Computed values

When C solute at the Σ17 (530)[001] symmetrical tilt GB in bcc Mo (substitutional at a Mo site 0.5 Å from the GB plane, one solute per 0.87 nm²) is calculated with DFT (r2SCAN) (remark: this method missed its lab check; the solute relaxes over 1 Å off that site), the ΔE_seg from a bulk Mo interstitial site (negative = attractive) is -0.76 eV.